crystal	space group	case	method	remark	result
Sc₃SbTe₃	I4₁32	-	r²SCAN+rVV10	-	theoretical density 5.34 g/cm³; decomposition energy ΔEd (compound minus competing phases) 8 meV atom⁻¹; atomisation energy per atom 4.62 eV/atom; Fermi-level density of states 0.06 per eV per atom
Na₄SnO₃	Cc	-	HSE06	-	BTE-calculated κ_latt in the direction of easiest heat flow at 300 K (DFT-HSE06) 1.77 W m⁻¹ K⁻¹
MnWO4	P2/c	temperature: 300	Boltzmann equation in r²SCAN+U	without scattering by spins	Tr(κph)/3 at 300 K from the phonon Boltzmann equation at the r2SCAN+U level 5.43 W m⁻¹ K⁻¹; r2SCAN+U phonon thermal conductivity at 300 K in the direction of poorest heat conduction 3.60 W m⁻¹ K⁻¹; κ_lat anisotropy (most conductive over least conductive direction) at T = 300 K calculated with r2SCAN+U 2.13
AcTiO₃	Pm3̄m	-	r²SCAN	-	computed bandgap energy 0.00 eV
Ca₂TaMoO₆	P2₁/m	-	r²SCAN+U	without scattering by spins	BTE-calculated LTC along the a axis at 300 K using r2SCAN+U 5.27 W m⁻¹ K⁻¹; b-axis κL at 300 K from the phonon BTE with r2SCAN+U 5.55 W m⁻¹ K⁻¹; r²SCAN+U Boltzmann transport lattice thermal conductivity κ_lat along [001] at 300 K 5.24 W m⁻¹ K⁻¹; maximum directional κL at 300 K from the r2SCAN+U phonon Boltzmann transport equation 5.55 W m⁻¹ K⁻¹; orientation-averaged κph at 300 K with all elements monoisotopic (Boltzmann transport, r2SCAN with a Hubbard U correction) 5.38 W m⁻¹ K⁻¹
La₂Te	Pnma	wavelength: 633, thickness: 10	PBEsol, for the best-conducting or the mean polarisation	above a zero of ε1 at 2.47 eV that is too damped to count	lowest plasmon energy (best-conducting or mean polarization) 12.42 eV
Ba2UO5	C2/c	-	HSE06	-	computed bandgap energy 4.15 eV
Mo3Si4	I4/mmm	-	PBEsol	-	electron-phonon resistivity at 300 K 37.1 μΩ cm
Mn₄Fe₃Al	R3̄m	double counting: fixed, bands: r2scan, kelvin: 600	r²SCAN+DMFT at 600 K with a fixed double counting, paramagnetic, with an assumed rate for phonons	-	electrical resistivity at 600 K from dynamical mean-field theory 109 μΩ cm; thermoelectric power calculated within DMFT at 600 K 0.2 μV K⁻¹
MgCdZn₂Te₄	I4̄2m	-	HSEsol	-	ΔHf -0.67 eV/atom
InAlN₂	P3m1	temperature: 300	r²SCAN	-	κL along c at 300 K (r2SCAN-BTE) 70.35 W m⁻¹ K⁻¹; increase in κL from natural abundance to isotopically pure at 300 K in r2SCAN 0.98 %
LiMnHfSe₄	Imma	-	r²SCAN	-	computed bandgap energy 0.21 eV
Cd₄ZnSe₅	R3m	-	r²SCAN+rVV10	-	theoretical density 5.56 g/cm³; decomposition energy ΔEd (compound minus competing phases) 17 meV atom⁻¹; atomisation energy per atom 2.77 eV/atom
CuAu₂RuO₄	P2/m	-	r²SCAN+U	-	largest atom-resolved magnetic moment 1.07 μ_B; μ0M 0.11 T; magnitude of the spin polarisation P at the Fermi energy 76 %; magnetic energy difference ΔE = E_other − EFM (lowest-energy other order) -44 meV per magnetic atom
SrNd₂O₄	Fd3̄m	-	HSE06	4f levels left out	computed bandgap energy 5.01 eV
CaNiIn₃	Pnma	-	Meep, on r²SCAN	-	contrast for dense lines and spaces on the mask 93.2 %; best focus (BF) difference between two pitches on the photomask 15.7 nm